Within DFT (r2SCAN), an In atom (bonded to 5 O; 2.94 Å from the defect) at interstitial H (charge -1; as H on metal; nearest metals In at 1.7 Å, Ga at 2.9 Å, In at 2.9 Å, Ga at 3.4 Å and Ga at 3.5 Å) in low-density non-crystalline InGaZnO4 (mass density 5.53 g/cm³) (remark: such values missed their lab check, which had only other elements; a learned potential made the glass; usually not the lowest form at this charge; includes a lasting rearrangement of the glass) is found to have a C_Q(¹¹⁵In) of -193 MHz and an asymmetry parameter η of the electric field gradient tensor of 0.70. the gas-phase dissociative ionization e⁻ + SiHBr2I → SiHBrI⁺ + Br + 2 e⁻ was studied in ωB97M-V//ωB97X-D3(BJ) (remark: not checked against measurements), where its thermodynamic threshold (T = 0 K) equals 11.23 eV. Within r²SCAN on r²SCAN+rVV10 geometries, a surface Mo atom (bonded to H and 10 Mo, and to Si of the adsorbate; level with the adsorbate-free surface's top heavy atom; one of 2 alike) beside the adsorbed product of the step SiH3(NiPr2) → SiH3* + NiPr2* on pristine Mo(110) (θ = 0.89 nm⁻²) (remark: the product may have lower forms) is found to have a net Bader charge of the molybdenum atom in the ground state of 0.11 e and a Mo Bader charge (core-hole state, incl. hole charge) of -0.37 e. H2 adsorbed on a full inhibitor layer of HCOOH (bound by HCOOH + NH2* → CHO2* + NH3; 4.3 per nm²) on amorphous Si3N4 with 4.3 NH2 and 4.3 NH per nm² (1.16 nm² cell) was studied in optB88-vdW//r²SCAN+rVV10 (remark: r2SCAN+rVV10 missed its lab check on layers' densities and losses; one patch of a glass that a learned potential made; the slab has a lower form), where its molecular adsorption energy (negative if bound) equals -0.13 eV. Within DFT (PBEsol), Ta2B in I4/mcm (r2SCAN structure) (remark: the lattice has imaginary phonons at 295 K in one or more functionals) is found to have a G/A (ballistic) across (001) of 0.807 ×10¹⁵ S/m², a G/A (ballistic) across (100) of 0.500 ×10¹⁵ S/m², a G/A (ballistic) across (110) of 0.486 ×10¹⁵ S/m², a G/A (ballistic) across (101) of 0.741 ×10¹⁵ S/m² and a G/A (ballistic) across (111) of 0.685 ×10¹⁵ S/m². P in place of one Si atom 1.4 Å below the Si-terminated MnP-type RhSi(011) surface (axes b < a < c) was studied in r²SCAN+rVV10 on rescaled rev-vdW-DF2 geometries (remark: the same calculation in rev-vdW-DF2 missed its lab check on pure metals), where its substitutional incorporation energy (P source: gaseous PH3 minus 3/2 H2, Si sink: crystalline Si) equals -0.20 eV and its impurity segregation energy, E(this site) − E(same site type 4.2 Å deep) equals -0.17 eV. Substitutional N on the O site in alpha-quartz GeO2 (charge +1, spin 1, about C1 symmetry, nucleus: Ge with 3 O at 1.71 to 1.73 Å and 1 N at 1.93 Å, 1.93 Å from the atom with the most spin) was studied in hybrid DFT (HSE06) (remark: a lower, rearranged state exists), where its ⁷³Ge NQCC (eQV_zz/h) equals -58.1 MHz, its ηQ equals 0.12, its local spin population from Voronoi analysis equals -0.004 electrons, its integrated s spin density inside the atomic PAW sphere equals -0.006 electrons, its p-orbital spin population in the atom's PAW sphere equals -0.017 electrons and its d-projected spin magnetization within the atom's PAW sphere equals 0.006 electrons. Within r²SCAN+rVV10, Si(100)-(2×1):H (one H on each dimer atom) after adsorbing 5.1 HCl per nm² (A = 1.18 nm² per surface cell) (remark: a rebuilt layer, which a real surface needn't reach; from a provisional projection) is found to have an ICOHP(Cl-Si), mean for added Cl bonded to 1 Si of -7.28 eV and an average covalent bond order ICOBI between Cl and Si for newly added Cl bonded to 1 Si of 0.89. an isolated system of one neutral silver atom and one neutral lanthanum atom (b = 0 trajectory on the lowest electronic state found, as a function of relative translational energy) was studied in scalar-relativistic ωB97M-V (remark: not checked against measurements), where its r_min at 1 eV equals 2.169 angstrom, its r_min at 3 eV equals 2.009 angstrom, its r_min at 10 eV equals 1.754 angstrom, its r_min at 30 eV equals 1.497 angstrom, its r_min at 100 eV equals 1.218 angstrom and its r_min at 300 eV equals 0.981 angstrom. Within DFT (PBEsol), Cu substituting for Co at the Σ11 (113)[1-10] symmetric tilt grain boundary in fluorite CoSi2 (1.07 solute atoms per nm²) (remark: not checked against measurements; the solute's site lies off the boundary plane) is found to have a segregation energy from the same sort of site in bulk CoSi2 (negative if bound) at the most stable site of -0.04 eV. Within rev-vdW-DF2, SiHCl2(ads) → SiCl2(ads) + H(ads) on Si-terminated TaSi2(10-12) is found to have a Si-H separation at the saddle point for the dissociating bond of 2.21 angstrom, a rigid-slab imaginary frequency at the first-order saddle point, given as a positive number of 242 cm⁻¹, a Q_ads^TS (Bader, net) of -0.61 e and a zero-point vibrational energy correction to the forward reaction barrier of -0.08 eV. the aqueous cleavage of the Si-H bond of Si(BH3⁻)(SiH3)(OH)-H (a cluster model of silicon with boron) by OH⁻ (3 further explicit waters, etchant at 1 mol/L, associative path) was studied in ωB97M-V/SMD//B3LYP-D4 (remark: this method missed its lab check; continuum solvation is poor at so high a charge), where its product-complex free energy at 25 °C, referenced to the free reactants equals -61.5 kJ mol⁻¹. Within r²SCAN-D4//ωB97X-D3(BJ), the gas-phase abstraction Ru(C6H6)(chd) + Cl → Ru(cyclo[CH2CHCHCHCHCH])(C6H6) + HCl (chd: 1,3-cyclohexadiene) (remark: the same calculation in ωB97M-V missed its lab check on transition metals' reaction enthalpies) is found to have an enthalpy change from reactants to products at 298 K of -84.1 kJ mol⁻¹. The etch step *WOF + *F → WOF2(g) (the W is an adatom, and takes F from the terrace) on F-covered W(110) (8.0 F atoms per nm² on the terrace) (A = 1.13 nm² per surface cell) was studied in transition-state theory on r²SCAN+rVV10 (remark: not checked against measurements; a higher saddle may lie on the way; other bonds change too; the products lie above the transition state; the saddle may be that of another motion), where its log10 k for crossing the barrier at 25 °C (k in s⁻¹) equals -1.6, its log10 k for crossing the barrier at 250 °C (k in s⁻¹) equals 4.5 and its log10 k for crossing the barrier at 600 °C (k in s⁻¹) equals 7.8. Pca2₁ HfO2 with Sc on 12.5% and Nb on 12.5% of the cation sites (zero pressure, single Hf24Sc4Nb4O64 SQS realization, uniform (no nucleation or domain walls) switching via Pbcm with through-plane O displacement past the cations) was studied in DFT (LDA) (remark: the same calculation in r2SCAN+rVV10 missed its lab check; real films switch at far lower fields), where its intrinsic coercive field from the maximum slope of the switching path, forward equals 18.5 MV/cm and its Ec,int from the path's maximum slope, backward direction equals 17.8 MV/cm. wurtzite Al0.75Sc0.25N with Hf on 2.08% of the cation sites and C on 2.08% of the anion sites (stress-free, one quasi-random Al35Sc12HfCN47 cell) was studied in r²SCAN+rVV10 (remark: not checked against measurements), where its a lattice parameter equals 3.237 angstrom and its c-axis lattice parameter equals 4.991 angstrom. an isolated system of one neutral calcium atom and one neutral selenium atom (lowest-energy state found, ratio of the interatomic potential to the unscreened nuclear repulsion) was studied in scalar-relativistic r²SCAN (remark: not checked against measurements), where its Coulomb screening function at an internuclear distance of 1.2 Å equals 0.00631, its Coulomb screening function at an internuclear distance of 1.3 Å equals 0.00459, its Coulomb screening function at an internuclear distance of 1.4 Å equals 0.00330, its Coulomb screening function at an internuclear distance of 1.5 Å equals 0.00233, its Coulomb screening function at an internuclear distance of 1.6 Å equals 0.00154 and its Coulomb screening function at an internuclear distance of 1.8 Å equals 0.000364. Within r²SCAN+rVV10, the reaction Si-H + HCl → Si-Cl + H2 of one molecule with one Si-H bond in amorphous hydrogenated silicon carbonitride (a-SiCN:H) containing 39 at.% hydrogen (Si36N22C28H54 model) (minimum encountered when sampling such bonds) (remark: this method missed its lab check on reaction energies; the glass is a bond-switching model) is found to have a ΔEr (free gas + empty glass → reacted glass + free gaseous byproduct, < 0 if favorable) of -1.23 eV. Substitutional O on the As site in cubic BAs (q = +1, with off-site relaxation of the oxygen atom) was studied in DFT (r2SCAN), where its on-site force constant of O along the softest direction equals 5.8 eV/Å², its O self-force constant in the principal direction of intermediate stiffness equals 10.5 eV/Å² and its O self-force constant along the stiffest principal axis equals 27.5 eV/Å². the aqueous equilibrium [CrO2Cl(OH)] ⇌ [CrO3Cl]⁻ + H⁺ was studied in DLPNO-CCSD(T)/CBS//B3LYP-D4 plus ωB97M-V/SMD solvation with no outer waters and a literature proton hydration energy (remark: the same calculation in ωB97M-V/SMD missed its lab check; the method's mean absolute error on like measurements is 4.4 log units; a large T1 diagnostic), where its acidity constant pK_a at 25 °C equals -9.6. the elementary step CH2CH* + O* → C2H2* + OH* on Ir(111) was studied in rev-vdW-DF2 (remark: not checked against measurements), where its reaction energy for separately adsorbed reactants and products equals -0.09 eV. Within ωB97M-V//ωB97X-D3(BJ), the gas-phase electron–CrOF2 collision process yielding the CrOF⁺ fragment ion, a neutral F atom and 2 free electrons (remark: not checked against measurements) is found to have a thermodynamic threshold (T = 0 K) of 14.26 eV. Cu(C) Σ11 (113)/[1-10] symmetric tilt grain boundary, fcc Cu host with C at the boundary (best interstitial site found, one segregated atom per 0.85 nm² of boundary plane) was studied in DFT (r2SCAN) (remark: this method missed its lab check), where its solute binding energy relative to an interstitial site in bulk Cu, negative if bound equals -0.76 eV. Within HSE06-D3//r²SCAN+rVV10, SiCl4 on hydroxylated bixbyite Y2O3(111) with 3.1 bridging OH per nm² (0.52 intact molecules per nm²) (remark: not checked against measurements; at best metastable, as a reacted form is lower in r2SCAN+rVV10) is found to have an adsorption energy, negative when adsorption is favourable of -2.38 eV. an isolated GaN(0001) slab of 7 cation planes built from the P6_3mc wurtzite phase (clean surface) was studied in r²SCAN+rVV10 (remark: not checked against measurements), where its average bond length of 4-fold coordinated N at the positive polar surface equals 1.96 angstrom and its mean Bader charge qB of μ_4-N at the surface on the positive side of the polarization equals -1.59 e. The reaction OH(surface) + 1/2 F2(g) → F(surface) + 1/2 O2(g) + 1/2 H2(g) on hydroxylated rutile SnO2(110), with 4.7 terminal OH and 4.7 bridging OH per nm², after replacing 9.3 OH per nm² by F (A = 1.29 nm² per surface cell) was studied in rev-vdW-DF2//r²SCAN+rVV10 (remark: not checked against measurements; sensitive to the slab's thickness), where its average reaction energy from zero to this coverage equals -0.25 eV. Within r²SCAN+rVV10, the etch step (*NH)2(*O)SiF + HCl(g) → (*NH)2SiClF + *OH (HCl breaking the Si-O back bond; NH in place of two of the site's O neighbours) on α-cristobalite SiO2(101) surface with 4.9 single silanols/nm² (1.63 nm² slab model) (remark: not checked against measurements) is found to have a reactant adsorption energy (negative if bound) of -0.50 eV, a product energy relative to the separated reactants of 0.38 eV and a reaction energy E_rxn of product formation at the best site located, referenced to infinitely separated reactants of 0.31 eV. Within rev-vdW-DF2, the reaction Ta(N(CH3)2)2* + H* → Ta(N(CH3)2)* + HN(CH3)2* on N-terminated ε-TaN(10-11) (remark: the saddle is only one stage's, and another may be higher; DFT didn't follow the whole path) is found to have a Ta-N separation at the saddle point for the dissociating bond of 2.35 angstrom, a N–H distance in the transition state, forming bond of 1.29 angstrom, a rigid-slab imaginary frequency at the first-order saddle point, given as a positive number of 993 cm⁻¹, a Q_ads^TS (Bader, net) of -0.13 e and a zero-point vibrational energy correction to the forward reaction barrier of -0.04 eV. the reactant complex of the gas-phase reaction Ru(dmbd)(CO)2 + Si(NH2)4 → RuH(NHSi(NH2)3)(dmbd)(CO)2 (singlet; second reactant: a molecular model of an amino group; surface modeled: silicon nitride; dmbd: 2,3-dimethylbutadiene) was studied in ωB97X-D3(BJ), where its S_rel (298 K, 1 bar, separated reactants as zero) equals -188.8 J/(mol K) and its net Hirshfeld charge on the first reactant moiety equals -0.15 e. a short-circuited W(110)/Hf0.5Zr0.5O2(001)/W(110) capacitor with a polar Pca2_1 film (8 cation planes thick, ordered alloy, bcc W strained to fit the film, single domain, polarization counted from cubic fluorite, with Si in place of all the outermost cations at its top interface, polarized away from the top interface, planes counted from the interface that the polarization points away from) was studied in r²SCAN+rVV10 (remark: not checked against measurements; an interface reacted), where its mean Bader charge per cation in cation plane 1 equals 2.60 e, its mean Bader charge per cation in cation plane 2 equals 2.67 e, its mean Bader charge per cation in cation plane 3 equals 2.67 e, its mean Bader charge per cation in cation plane 4 equals 2.67 e, its mean Bader charge per cation in cation plane 5 equals 2.67 e and its mean Bader charge per cation in cation plane 6 equals 2.67 e. Within RPBE ΔSCF on r²SCAN+rVV10 geometries, a Cl atom (bonded to Al, and to Al of the surface; one of 2 alike) of intact adsorbed AlCl3 on pristine Al(111) (θ = 0.91 nm⁻²) (remark: its lab check passed, but had no case like this) is found to have an EB(Cl 2p3/2) (EF = 0, calibrated to one experimental line) of 199.20 eV. A pair made of interstitial H and the C self-interstitial in 4H-SiC in P63mc (4H polytype, charge 0, Cs symmetry, local vibrational mode: the 2nd highest of 7, a bend or wag of H across its bond to C) was studied in DFT (r2SCAN), where its harmonic vibrational wavenumber equals 1481 cm⁻¹, its harmonic vibrational wavenumber after ¹²C → ¹³C isotopic substitution of the defect's C equals 1478 cm⁻¹ and its harmonic LVM frequency ω with ¹³C instead of ¹²C at one neighbour 1.40 Å from the defect C atom equals 1471 cm⁻¹.